DFT results

bare W(110) slab, surface W atom (bonded to H and 10 W, and to 2 C of the adsorbate; 0.1 Å above the adsorbate-free surface's top heavy atom) beside reacted GaEt3 (split into C4H10Ga (on W) and C2H5 (on W)), surface coverage 0.88 nm⁻² by r2SCAN ΔSCF on r2SCAN+rVV10 geometries (remark: its lab check passed, but had no case like this; other products may be lower) → core-level W 4f7/2 binding energy (from the Fermi level, calibrated to one measured line) 31.41 eV, core-level W 4f7/2 binding-energy shift (relative to the substrate's own line) 0.02 eV, initial-state part of the W 4f7/2 shift (relative to the substrate's own line) 0.15 eV, final-state (screening) part of the W 4f7/2 shift (relative to the substrate's own line) -0.13 eV